{"formula": "gallium(III) arsenide (GaAs)", "sg": "F-43m, cubic", "case": "ordered alloy with bismuth at a site fraction x = 1/8 on the arsenic sublattice, neutral Ga8As7Bi supercell, space group F-43m, uniaxial tension along [111], all other stress components relaxed", "xc": "DFT-PBEsol", "tensile stress (true) at 15% extension [GPa]": 11.2, "tensile stress (true) at 16.2% extension [GPa]": 11.1, "tensile stress (true) at 17.5% extension [GPa]": 10.8}
{"formula": "4H-carborundum", "case": "S–F complex (S_C–F_i), 4H polytype, charge -1, on the C site with 4 Si at 1.88 to 1.90 Å, atom: Si with 3 C at 1.85 to 1.86 Å, 1 S at 2.30 Å and 3 Si at 2.53 to 2.55 Å, 2.3 Å from the defect", "xc": "HSE06 ΔSCF on r2SCAN geometries", "remark": "such values missed their lab check; the frozen core may make Si's shifts 10 to 20% too large", "Si 2p core-level shift relative to the same site in the perfect crystal [eV]": -1.27, "Si 2p binding energy minus its site-averaged value in the defect-free lattice [eV]": -1.29}
{"formula": "β-Si3N4(10-10) with 4.5 NH2/nm² and 4.5 NH/nm²", "case": "band of the rock of NH2 bonded to Si (the lower in wavenumber of 2 such; 2 modes per cell) at the reacting site after the step N-H* + HfCl4 → N-HfCl3* + HCl, A_cell = 1.3 nm²", "xc": "r2SCAN+rVV10", "remark": "the product may have lower forms; less sure, as it couples to atoms that were held", "weight of the assigned motion in the band [%]": 50}
{"formula": "alpha-aluminium oxide", "sg": "R-3c, rhombohedral", "case": "Ca–Cl complex (Ca_Al–Cl_O), Q = +2, S = 1, ~C1", "xc": "r2SCAN on HSE06 geometries", "integrated spin density summed over all Al sites [electrons]": -0.03, "integrated spin density summed over all Ca sites [electrons]": 0.03, "integrated spin density summed over all Cl sites [electrons]": 0.01, "integrated spin density summed over all O sites [electrons]": 1.99}
{"formula": "H interstitial near the interface of SiO2 on Si(001) at −1.5% biaxial strain", "case": "amorphous SiO2 layer, 1.4 Å away from interface 1, bonded to 1 silicon when the charge is +1 and to 1 oxygen when it is -1", "xc": "DFT-HSE06", "remark": "one site in one model; shallow levels aren't counted", "stable defect charge state q from VBM to CBM of Si [e]": 1}
{"formula": "uncovered (100) face of Si0.5Ge0.5, reconstructed into asymmetric dimers with primitive (2×2) periodicity", "case": "Zn atom (bonded to 2 C, and to Ge of the surface) of intact adsorbed ZnEt2, adsorption density 0.82 nm⁻²", "xc": "r2SCAN on r2SCAN+rVV10 geometries", "remark": "one random arrangement of the alloy; at best metastable, as a reacted form is lower", "Bader charge on Zn in the ground state [e]": 0.71, "final-state Bader charge of Zn, including the core-hole charge [e]": 1.20, "increase in the adsorbate's Bader electron population with the core hole (an overestimate of the charge transfer)": 0.26}
{"formula": "amorphous indium gallium zinc oxide with an atomic ratio of In:Ga:Zn = 1:4:1", "case": "O atom (bonded to 1 In, 1 Ga and 1 Zn at 1.86 to 2.11 Å), defect-free quenched configuration #8", "xc": "LAK on r2SCAN geometries", "remark": "such values missed their lab check; a learned potential made the glass", "NQCC C_Q for ¹⁷O [MHz]": 3.92}
{"formula": "monoclinic ZrO2", "sg": "P21/c", "case": "Ag on Zr's site", "xc": "DFT-HSE06", "silver displacement from the lattice site in the +1 charge state [Å]": 0.64}
{"formula": "the reaction CHCHCCHCHCHCO* → CHCHCCHCHCHC* + O* on Rh(100)", "xc": "harmonic transition-state theory on r2SCAN+rVV10//rev-vdW-DF2", "remark": "the same calculation in rev-vdW-DF2 missed its lab check on barriers", "log10(k_1/s⁻¹), forward step, T = 200 °C": -3.8, "log10(k_1/s⁻¹), forward step, T = 300 °C": -0.9, "log10(k_1/s⁻¹), forward step, T = 400 °C": 1.2, "log10 of the backward rate constant in site⁻¹ s⁻¹ at 300 °C and unit coverages": 0.1}
{"formula": "hydroxylated (101) face of α-cristobalite SiO2 with 4.9 OH nm⁻² present as single silanols", "case": "band of the rock of CH3 bonded to N (the 3rd highest in wavenumber of 4 such; 2 modes per cell) at the reacting site after the step O-H* + SiMe2(NMe2)2 → O-SiMe(NMe2)2* + CH4, A_cell = 1.6 nm²", "xc": "rev-vdW-DF2", "remark": "such values missed their lab check in r2SCAN+rVV10; the product may have lower forms", "harmonic vibrational frequency (intensity-weighted average) [1/cm]": 1141}
{"formula": "ruthenium metal (Ru)", "sg": "P6_3/mmc, hexagonal", "case": "randomly distributed substitutional Ta on Ru sites, 6.2 defects per 100 lattice sites", "xc": "r2SCAN on PBEsol geometries", "density of states at the Fermi level [states/(eV atom)]": 0.76}
{"formula": "monoclinic HfO2 (P21/c) alloyed with Mg and W at 3.12% and 3.12% of the metal sites, respectively", "case": "zero stress, one Hf30MgWO64 special quasirandom structure (SQS)", "xc": "r2SCAN+rVV10", "volumetric mass density [g/cm³]": 10.029, "effective IR-active phonon frequency [1/cm]": 342}
{"formula": "pristine α-MoO3(010)", "case": "ligand transfer O* + SOF2 → O-SOF* + F*, which hands F to a top Mo atom (originally bonded to 6 O), A = 1.29 nm² per surface cell", "xc": "rev-vdW-DF2//r2SCAN+rVV10", "remark": "not checked against measurements; the slab may be too thin", "adsorption energy of the reactant in the initial state, negative when bound [eV]": -0.16, "reaction energy relative to the separated reactants [eV]": 0.46}
{"formula": "diamond cubic elemental silicon", "sg": "Fd-3m, cubic", "case": "In–Cr complex (In_Si–Cr_i), charge +1, spin 2, about Cs symmetry, nucleus: Cr with 9 Si at 2.52 to 2.85 Å and 1 In at 2.61 Å, part of the defect and with the most spin", "xc": "PBEsol on HSE06 geometries", "Voronoi spin population of the atom [electrons]": 3.103}
{"formula": "AlN(10-10), with one NH2 on each top Al and one H on each top N", "case": "band of the rock of NH2 bonded to Hf (the lower in wavenumber of 2 such; 2 modes per cell) at the reacting site before the step N-H* + N-Hf(NH2)3* → (N)2Hf(NH2)2* + NH3 (earlier: HfCl4 binds at N-H and loses Cl as HCl, then NH3 replaces the grafted group's Cl with NH2, releasing HCl (three times)), 0.9 nm² cell", "xc": "r2SCAN+rVV10", "remark": "less sure, as it couples to atoms that were held", "weight of the assigned motion in the band [%]": 28}
{"formula": "amorphous indium gallium oxide with an atomic In:Ga ratio of 1:1", "case": "Ga atom (bonded to 4 O; 2.40 Å from the defect) at interstitial H (charge -1; as a hydroxyl; nearest metals Ga at 2.4 Å, In at 2.5 Å, In at 2.6 Å, Ga at 2.6 Å and Ga at 2.8 Å)", "xc": "LAK on r2SCAN geometries", "remark": "such values missed their lab check; a learned potential made the glass; it may ionize in a larger cell; metals trap two of the electrons, and in HSE06 such forms are almost never as stable as charge +1; includes a lasting rearrangement of the glass", "⁷¹Ga C_Q [MHz]": -9.0}